Calculated properties

Crystal & Symmetry & Method & Result \\
\hline
LaCuAl$_6$ & P4/mmm & r2SCAN & Im ε$_{inter}$ at ħω = 0.5 eV 83; Im ε$_{inter}$ at ħω = 0.75 eV 47; Im ε$_{inter}$ at ħω = 1 eV 32; Im ε$_{inter}$ at ħω = 1.25 eV 34; Im ε$_{inter}$ at ħω = 1.5 eV 30; Im ε$_{inter}$ at ħω = 2 eV 27 \\
Pd6ZnSb & P4/mmm & r2SCAN & Im ε$_{inter}$ at ħω = 3 eV 12; Im ε$_{inter}$ at ħω = 5 eV 5.5 \\
BaY$_2$Mg$_3$ & P4/mmm & r2SCAN & Im ε$_{inter}$ at ħω = 3 eV 7.5; Im ε$_{inter}$ at ħω = 5 eV 4.6 \\
Ca$_5$Mg$_2$Ga & Pbam & r2SCAN & Im ε$_{inter}$ at ħω = 3 eV 3.5; Im ε$_{inter}$ at ħω = 5 eV 2.9 \\
ScMgNiRu & F$\bar{4}$3m & r2SCAN & Im ε$_{inter}$ at ħω = 3 eV 12; Im ε$_{inter}$ at ħω = 5 eV 7.7 \\
SrNb$_2$Ir$_2$ & I4/mmm & r2SCAN & Im ε$_{inter}$ at ħω = 3 eV 11; Im ε$_{inter}$ at ħω = 5 eV 13 \\
MnPt$_5$Cu$_2$ & I4/mmm & r2SCAN & Im ε$_{inter}$ at ħω = 3 eV 15; Im ε$_{inter}$ at ħω = 5 eV 5.1 \\
Ca$_3$Pd$_4$P$_4$ & Immm & r2SCAN & Im ε$_{inter}$ at ħω = 3 eV 7.3; Im ε$_{inter}$ at ħω = 5 eV 6.3 \\
Sn$_3$SbAs$_2$ & Fmm2 & r2SCAN+rVV10 & Im ε$_{inter}$ at ħω = 3 eV 18; Im ε$_{inter}$ at ħω = 5 eV 7.1 \\
La$_{12}$Ir$_6$In & Im$\bar{3}$ & r2SCAN & Im ε$_{inter}$ at ħω = 0.5 eV 60; Im ε$_{inter}$ at ħω = 0.75 eV 54; Im ε$_{inter}$ at ħω = 1 eV 44; Im ε$_{inter}$ at ħω = 1.25 eV 35; Im ε$_{inter}$ at ħω = 1.5 eV 27; Im ε$_{inter}$ at ħω = 2 eV 17 \\
SrCu$_2$Zn & R3m & r2SCAN & Im ε$_{inter}$ at ħω = 0.5 eV 61; Im ε$_{inter}$ at ħω = 0.75 eV 35; Im ε$_{inter}$ at ħω = 1 eV 24; Im ε$_{inter}$ at ħω = 1.25 eV 16; Im ε$_{inter}$ at ħω = 1.5 eV 8.6; Im ε$_{inter}$ at ħω = 2 eV 4.9 \\
Sc$_2$Rh$_5$B$_2$P & P4/mbm & r2SCAN & Im ε$_{inter}$ at ħω = 3 eV 16; Im ε$_{inter}$ at ħω = 5 eV 13 \\
TaNi$_5$Cu$_2$ & I4/mmm & r2SCAN & Im ε$_{inter}$ at ħω = 3 eV 15; Im ε$_{inter}$ at ħω = 5 eV 8.1 \\
Mg$_2$Ni$_5$B$_2$As & P4/mbm & r2SCAN & Im ε$_{inter}$ at ħω = 0.5 eV 83; Im ε$_{inter}$ at ħω = 0.75 eV 60; Im ε$_{inter}$ at ħω = 1 eV 44; Im ε$_{inter}$ at ħω = 1.25 eV 26; Im ε$_{inter}$ at ħω = 1.5 eV 17; Im ε$_{inter}$ at ħω = 2 eV 19 \\
Ti2GaAl2 & P4/m & r2SCAN & Im ε$_{inter}$ at ħω = 0.5 eV 67; Im ε$_{inter}$ at ħω = 0.75 eV 44; Im ε$_{inter}$ at ħω = 1 eV 34; Im ε$_{inter}$ at ħω = 1.25 eV 28; Im ε$_{inter}$ at ħω = 1.5 eV 26; Im ε$_{inter}$ at ħω = 2 eV 18 \\
Ti₂AuN & Cmcm, #63 & r2SCAN & Im ε$_{inter}$ at ħω = 3 eV 12; Im ε$_{inter}$ at ħω = 5 eV 9.2 \\
Mg$_2$PdPt & Fm$\bar{3}$m & r2SCAN & Im ε$_{inter}$ at ħω = 0.5 eV 44; Im ε$_{inter}$ at ħω = 0.75 eV 39; Im ε$_{inter}$ at ħω = 1 eV 13; Im ε$_{inter}$ at ħω = 1.25 eV 10; Im ε$_{inter}$ at ħω = 1.5 eV 11; Im ε$_{inter}$ at ħω = 2 eV 11 \\
A15 V3Si & Pm-3n & r2SCAN & Im ε$_{inter}$ at ħω = 3 eV 22; Im ε$_{inter}$ at ħω = 5 eV 8.1 \\
Sr$_2$RuCuN & P4/mmm & r2SCAN & Im ε$_{inter}$ at ħω = 0.5 eV 21; Im ε$_{inter}$ at ħω = 0.75 eV 26; Im ε$_{inter}$ at ħω = 1 eV 25; Im ε$_{inter}$ at ħω = 1.25 eV 20; Im ε$_{inter}$ at ħω = 1.5 eV 14; Im ε$_{inter}$ at ħω = 2 eV 11 \\
La$_8$AgGa$_2$ & C2/m & r2SCAN & Im ε$_{inter}$ at ħω = 3 eV 9.9; Im ε$_{inter}$ at ħω = 5 eV 4.3 \\
Y2Cu4Ga3Sn & P-4m2 & r2SCAN & Im ε$_{inter}$ at ħω = 3 eV 11; Im ε$_{inter}$ at ħω = 5 eV 8.3 \\
Sr$_2$LaSi$_6$ & P6/mmm & r2SCAN & Im ε$_{inter}$ at ħω = 0.5 eV 87; Im ε$_{inter}$ at ħω = 0.75 eV 58; Im ε$_{inter}$ at ħω = 1 eV 42; Im ε$_{inter}$ at ħω = 1.25 eV 28; Im ε$_{inter}$ at ħω = 1.5 eV 16; Im ε$_{inter}$ at ħω = 2 eV 5.9 \\
HfRhCuZn & I-4m2 & r2SCAN & Im ε$_{inter}$ at ħω = 3 eV 19; Im ε$_{inter}$ at ħω = 5 eV 10 \\
SrAlP & Pnma & r2SCAN & Im ε$_{inter}$ at ħω = 0.5 eV 19; Im ε$_{inter}$ at ħω = 0.75 eV 8.4; Im ε$_{inter}$ at ħω = 1 eV 4.4; Im ε$_{inter}$ at ħω = 1.25 eV 3.9; Im ε$_{inter}$ at ħω = 1.5 eV 3.7; Im ε$_{inter}$ at ħω = 2 eV 8.7 \\
MgPdAu$_4$ & C2/m & r2SCAN & Im ε$_{inter}$ at ħω = 0.5 eV 64; Im ε$_{inter}$ at ħω = 0.75 eV 34; Im ε$_{inter}$ at ħω = 1 eV 20; Im ε$_{inter}$ at ħω = 1.25 eV 14; Im ε$_{inter}$ at ħω = 1.5 eV 12; Im ε$_{inter}$ at ħω = 2 eV 10 \\
WPd$_5$Au$_4$ & P4/mmm & r2SCAN & Im ε$_{inter}$ at ħω = 0.5 eV 76; Im ε$_{inter}$ at ħω = 0.75 eV 65; Im ε$_{inter}$ at ħω = 1 eV 44; Im ε$_{inter}$ at ħω = 1.25 eV 33; Im ε$_{inter}$ at ħω = 1.5 eV 26; Im ε$_{inter}$ at ħω = 2 eV 17 \\
Cu$_6$AmO$_8$Cl & Fm$\bar{3}$m & r2SCAN+U & Im ε$_{inter}$ at ħω = 3 eV 4.2; Im ε$_{inter}$ at ħω = 5 eV 2.7 \\
Sc4Ir3Pt & P4/mmm & r2SCAN & Im ε$_{inter}$ at ħω = 3 eV 6.7; Im ε$_{inter}$ at ħω = 5 eV 18 \\
Hf$_4$AlSn & I422 & r2SCAN & Im ε$_{inter}$ at ħω = 0.5 eV 44; Im ε$_{inter}$ at ħω = 0.75 eV 27; Im ε$_{inter}$ at ħω = 1 eV 26; Im ε$_{inter}$ at ħω = 1.25 eV 22; Im ε$_{inter}$ at ħω = 1.5 eV 17; Im ε$_{inter}$ at ħω = 2 eV 15 \\
VRh$_2$Pt & Amm2 & r2SCAN & Im ε$_{inter}$ at ħω = 3 eV 25; Im ε$_{inter}$ at ħω = 5 eV 7.4 \\
BaEuPBr & R3m & r2SCAN+rVV10 & Im ε$_{inter}$ at ħω = 3 eV 3.5; Im ε$_{inter}$ at ħω = 5 eV 4.7 \\
LaNiPd$_2$Ga$_4$ & R$\bar{3}$m & r2SCAN & Im ε$_{inter}$ at ħω = 3 eV 11; Im ε$_{inter}$ at ħω = 5 eV 6.8 \\